First-principles data

Hg1 Mg2 Se3 (Cc, No. 9), (010) surface plane, 12.7 Å film by LDA -> theoretical band gap 1.48 eV